CH2NH2 adsorbed on Si-terminated IrSi(011) (axes b < a < c); RPBE//rev-vdW-DF2 (remark: the same calculation in rev-vdW-DF2 missed its lab check); formation energy relative to CH4(g), NH3(g) and H2(g): 1.09 eV
Al-substituted Pbca Hf0.5Zr0.5O2 (antipolar orthorhombic), Al/(all cations) = 6.25%, compensating O vacancy site fraction = 1.56%, epitaxially strained to the (001) plane of the polar phase at 0% biaxial strain, in its own lowest-energy orientation, single Hf15Zr15Al2O63 SQS; DFT-LDA (remark: not checked against measurements); pseudocubic short-axis length: 4.959 Å; middle pseudocubic lattice parameter: 4.977 Å; longest cell edge in the pseudocubic setting: 5.179 Å
wurtzite GaN with 4.17% La on the cation sublattice, no applied stress, one SQS realization with cell contents Ga46La2N48; DFT (r2SCAN) (remark: not checked against measurements); longitudinal acoustic velocity along c (open circuit): 7.76 km s⁻¹
AlHF adsorbed on the W(110) surface; RPBE//rev-vdW-DF2 (remark: the same calculation in rev-vdW-DF2 missed its lab check); formation energy using bulk aluminum and the gas-phase HF molecule as references: -2.83 eV
interfacial Ru in the Cu(111)/Al2O3(0001) coincidence interface (alpha polymorph of Al2O3, Al-terminated), solute on an Cu site, 1.4 Å from the interface, 0.72 nm²/solute, 13:4 matched surface cells, rotated 13.9°, Al2O3 strained by -4.2%/-4.2%; DFT (r2SCAN) (remark: not checked against measurements; an idealized interface, with no sites tried inside the Al2O3; the cell's two interfaces act on each other across the thin layer); E_seg relative to a substitutional site in bulk Cu (negative if bound): -0.08 eV
polar orthorhombic (Pca21) HfO2 with La on 6.25% of the cation sites and F on 3.12% of the anion sites, stress-free, one quasi-random Hf30La2O62F2 cell, uniform polarization reversal through the tetragonal structure; HSE06 on r2SCAN+rVV10 geometries (remark: the tetragonal structure is distorted); calculated band gap Eg (at the transition state): 6.27 eV
interstitial H in non-crystalline In-Zn oxide of metal ratio In:Zn = 1:2, averaged over samples, Fermi level at EC, chemical potential from ½H2; hybrid DFT (HSE06) (remark: a learned potential made the glass; not checked against measurements); min. E_f over sites (charge state +1): -1.30 eV; minimum formation energy across sites in the -1 charge state, excluding non-hydride configurations at -1: 0.88 eV
amorphous SiO2 surface bearing 4.1 OH groups per nm², tetrakis(ethylmethylamido)hafnium adsorbed on a full inhibitor layer of (dimethylamino)trimethylsilane (bound by SiMe3(NMe2) + H* → SiC3H9* + C2H7N; 2.8 per nm²), less one molecule per cell,, 1.45 nm² supercell; r2SCAN+rVV10 (remark: one patch of a glass that a learned potential made; the slab has a lower form); closest H···Si contact, H of the molecule to Si of the surface: 3.05 Å; Hf height of the precursor above the pristine layer's top heavy atom: 2.3 Å; net QTAIM (Bader) charge of the adsorbed species: 0.01 e
titanium nitride Ti2N (space group P42/mnm), vacancy-mediated Al diffusion, substituting for Ti, as a complex with a vacant Ti site; DFT (r2SCAN); magnetic moment of the aluminum atom in the minimum-energy configuration: 0.0 μB; ΔV_rel (ground state): -4.4 Å³; shortest Al-N distance in the lowest-energy state: 1.99 Å
amorphous InGaZnO4 of low density (5.24 g/cm³), Zn atom (bonded to 4 O at 1.91 to 2.06 Å), defect-free, quenched sample 4; DFT (r2SCAN) (remark: such values missed their lab check; a learned potential made the glass); ⁶⁷Zn quadrupolar coupling constant C_Q: 21.3 MHz; ηQ: 0.76
bixbyite In2O3, In-site Zn (Zn_In), In(C2) site, q = -1; hybrid DFT (HSE06); on-site force constant of Zn along the softest direction: 4.8 eV/Å²; middle eigenvalue of the on-site force-constant matrix of Zn: 7.2 eV/Å²; on-site spring constant k_max of zinc in the direction of greatest stiffness: 8.2 eV/Å²
amorphous 5:1:6 indium-gallium-zinc oxide, Zn atom (bonded to 4 O; 2.76 Å from the defect) at an O vacancy holding one H (charge +1; as H on metal; the missing O was bonded to 2 In and 2 Zn; nearest metals Zn at 2.0 Å, In at 2.3 Å, Zn at 2.4 Å, In at 2.5 Å and Zn at 2.9 Å); HSE06 on r2SCAN geometries (remark: such values missed their lab check; a learned potential made the glass); ⁶⁷Zn quadrupolar coupling constant C_Q: 27.1 MHz
amorphous In-Ga-Zn oxide (In:Ga:Zn = 1:1:4), Zn atom (bonded to 5 O at 1.92 to 2.38 Å), defect-free, quenched sample 2; LAK on r2SCAN geometries (remark: such values missed their lab check; a learned potential made the glass); ⁶⁷Zn quadrupolar coupling constant C_Q: -16.2 MHz
gaseous Si2H5Cl, name: chlorodisilane; binary-encounter-Bethe (BEB) theory on Hartree-Fock orbitals with an ωB97M-V threshold (remark: not checked against measurements); electron energy at the ionization cross section maximum: 64 eV
near-interfacial V_O in a stack of nitrided SiO2 on the polar basal planes of 4H-SiC, in a-SiO2 at a distance of 3.0 Å from interface 1, where the 4H-SiC (0001) Si face meets nitrided SiO2, position coordinated to 2 Si; TASK (remark: one site in one model; a metastable level in HSE06; a lower state of another sort isn't counted; the same calculation in HSE06 missed its lab check); thermodynamic transition level ε(+2/+1) relative to the 4H-SiC valence band maximum: 0.91 eV
appearance of H⁺ from gaseous SnH2(NH2)2 under electron impact (co-products: SnH(NH2)2 + 2 e⁻); CCSD(T)//ωB97X-D3(BJ) (remark: not checked against measurements); thermochemical threshold at 0 K: 16.69 eV